Ba4GeP (space group P4/mmm), neutral Ba vacancy, 24-atom cell, from the pure elements by HSE06 (remark: doubtful: it includes the strain energy of another functional's geometry) -> formation enthalpy 1.0 eV
W$_{2}$RuCuAl$_{4}$ (space group Pmm2), neutral Cu-on-W antisite (14-fold site), supercell size: 32 atoms, reference: pure elements by PBEsol -> formation enthalpy -0.3 eV
Ge2VF8 (space group C2/m), neutral Ge interstitial, 33-atom cell, from the pure elements by r²SCAN+D3(BJ) -> formation enthalpy -0.3 eV
Mo$_{2}$SnS$_{6}$ (space group P3m1), neutral Sn-on-S antisite (site 4 of 6), supercell size: 36 atoms, reference: pure elements by rVV10 -> formation enthalpy 2.7 eV
YSc3Al2N6 (space group C2/m), neutral N vacancy (next to 1 Al, 3 Sc and 2 Y), 36-atom cell, from the pure elements by SCAN+rVV10 (remark: doubtful: it includes the strain energy of another functional's geometry) -> formation enthalpy 4.1 eV
Mg$_{3}$Ni$_{4}$P$_{4}$ (space group C2/m), neutral B interstitial, supercell size: 33 atoms, reference: pure elements by LDA (remark: doubtful: it includes the strain energy of another functional's geometry) -> formation enthalpy 1.2 eV
MoCrC (space group P3m1), neutral Cr-on-Mo antisite, 27-atom cell, from the pure elements by HSE06 (remark: doubtful: it includes the strain energy of another functional's geometry) -> formation enthalpy 1.4 eV
Sr4CaTe5 (space group I4/mmm), neutral Te interstitial, 30-atom cell, from the pure elements by MACE-MPA-0+D3(BJ) (machine-learned potential) -> formation enthalpy 1.8 eV
Sn5Ge4Si3 (space group Pm), neutral Si vacancy (next to 4 Sn), 24-atom cell, from the pure elements by r2SCAN (remark: doubtful) -> formation enthalpy 0.9 eV
PbCd3S4 (space group Pm), neutral Pb vacancy, 32-atom cell, from the pure elements by r²SCAN+rVV10 (remark: doubtful: it includes the strain energy of another functional's geometry) -> formation enthalpy 2.1 eV
V$_{6}$MnIn (space group Pm$\bar{3}$), neutral In vacancy, supercell size: 32 atoms, reference: pure elements by PBEsol -> formation enthalpy 2.8 eV
Mg3Ni2Ga (space group Fd-3m), neutral Ga vacancy, 24-atom cell, from the pure elements by HSE06 (remark: doubtful: it includes the strain energy of another functional's geometry) -> formation enthalpy 2.8 eV
NaBH3 (space group P-1), neutral B interstitial, 60-atom cell, from the pure elements by LDA (remark: doubtful: it includes the strain energy of another functional's geometry) -> formation enthalpy 3.0 eV
MnPd$_{12}$Sb$_{3}$ (space group P4/mmm), neutral Sb vacancy (site 2 of 2), supercell size: 32 atoms, reference: pure elements by r2SCAN (remark: doubtful: it includes the strain energy of another functional's geometry) -> formation enthalpy 2.3 eV
Sc$_{2}$Cu$_{2}$Bi (space group P4/mbm), neutral Sc-on-Bi antisite, supercell size: 30 atoms, reference: pure elements by r²SCAN+SOC (remark: doubtful: it includes the strain energy of another functional's geometry) -> formation enthalpy 0.8 eV
TiNbPdZn (space group P4mm), neutral O interstitial, supercell size: 32 atoms, reference: pure elements by PBEsol -> formation enthalpy -4.6 eV
Y5Ru2Au (space group Fmmm), neutral Y-on-Ru antisite (site 2 of 2), 32-atom cell, from the pure elements by r2SCAN -> formation enthalpy 2.7 eV
CaYAgAl (space group F$\bar{4}$3m), neutral Y vacancy, supercell size: 32 atoms, reference: pure elements by HSE06 (remark: doubtful: it includes the strain energy of another functional's geometry) -> formation enthalpy 2.6 eV
Pb$_{3}$Bi$_{2}$S$_{6}$ (space group P$\bar{1}$), neutral S vacancy (site 1 of 7), supercell size: 44 atoms, reference: pure elements by r²SCAN+rVV10+SOC (remark: doubtful: it includes the strain energy of another functional's geometry) -> formation enthalpy 2.2 eV
Sr$_{2}$PdNi$_{3}$Sn$_{4}$ (space group P$\bar{4}$m2), neutral Sr vacancy, supercell size: 30 atoms, reference: pure elements by r2SCAN -> formation enthalpy 3.5 eV
Ti$_{5}$MoZn$_{4}$ (space group P4/mmm), neutral Ti vacancy (site 3 of 3), supercell size: 40 atoms, reference: pure elements by PBEsol -> formation enthalpy 3.3 eV
RbCrSnSe$_{4}$ (space group Pm), neutral Se vacancy (site 3 of 4), supercell size: 28 atoms, reference: pure elements by PBEsol -> formation enthalpy 2.2 eV
CaPdRhGe2 (space group I-4m2), neutral Pd vacancy, 25-atom cell, from the pure elements by PET-OMat-S (machine-learned potential) -> formation enthalpy 1.0 eV
Sc$_{2}$HfS$_{4}$ (space group Cmmm), neutral Sc vacancy, supercell size: 28 atoms, reference: pure elements by PBEsol -> formation enthalpy 2.7 eV
UBC (uranium borocarbide) (space group Cmcm), neutral H interstitial, supercell size: 24 atoms, reference: pure elements by PET-MAD-S 1.6 (machine-learned potential) -> formation enthalpy 0.5 eV
cubic double perovskite Ba$_{2}$UZnO$_{6}$, neutral O vacancy, supercell size: 40 atoms, reference: pure elements by MACE-MPA-0+D3(BJ) (machine-learned potential) -> formation enthalpy 4.1 eV
Ti4Si3Ge (space group P2/m), neutral Ge vacancy, 32-atom cell, from the pure elements by optB88-vdW (remark: doubtful: it includes the strain energy of another functional's geometry) -> formation enthalpy 1.7 eV
YNbAsO (space group P4/nmm), neutral Nb vacancy, supercell size: 32 atoms, reference: pure elements by MACE-MPA-0 (machine-learned potential) -> formation enthalpy 0.3 eV
Sc3Zn2Ga (space group P4/mmm), neutral H interstitial, 24-atom cell, from the pure elements by PET-MAD-S 1.6 (machine-learned potential) -> formation enthalpy -0.1 eV
Ti$_{2}$PtAl$_{3}$ (space group Cmmm), neutral Pt vacancy, supercell size: 36 atoms, reference: pure elements by r2SCAN -> formation enthalpy 3.9 eV
Ba2LaTi2O7 (space group I4/mmm), neutral Ba vacancy, 24-atom cell, from the pure elements by MACE-MPA-0 (machine-learned potential) -> formation enthalpy 2.1 eV
YZr2Pt9 (space group P4/mmm), neutral Pt vacancy (site 1 of 4), 24-atom cell, from the pure elements by vdW-DF2 (remark: doubtful: it includes the strain energy of another functional's geometry) -> formation enthalpy 1.1 eV